Calculated properties

[DFT-PBE] HfSiC₂ (112̄0) surface (space group R3m), 4.9 Å thick layer: VBM depth below vacuum = 3.69 eV
[r2SCAN+D3(BJ)] Mo2S3Se (space group Pm), sheet, 2 layers (remark: doubtful): VBM depth below vacuum = 5.92 eV
[WC] MgHgSeTe (space group R3m), (11-20) surface, 6.7 Å film: VBM depth below vacuum = 5.35 eV
[rVV10] Bi₂Te₃ (space group R3̄m), sheet, layer count 3: VBM depth below vacuum = 5.01 eV [lab value: Bi2Te3 (R-3m): ionisation energy = 5.3 eV (photoemission threshold)]
[PBE+D3(BJ)] ordered In₀.₅Ga₀.₅Sb (112̄0) surface (space group P3m1), 8.9 Å thick layer: VBM depth below vacuum = 4.74 eV
[HSE06@PBE] corundum-type In₂O₃ (0001) surface (space group R3̄c), 12.1 Å thick layer: VBM depth below vacuum = 7.53 eV [lab value: In2O3 (Ia-3): ionisation energy = 8.15 eV]
[DFT-PBEsol] HgTe (space group F-43m), (110) surface, 11.6 Å film: VBM depth below vacuum = 4.83 eV [lab value: HgTe (F-43m): ionisation energy = 5.5 eV (photoelectric threshold)]
[DFT-PBEsol] ordered Ge₀.₄Si₀.₆ (0 0 1) surface (space group C2/m), d_slab = 16.0 Å, hydrogen termination: VBM depth below vacuum = 4.58 eV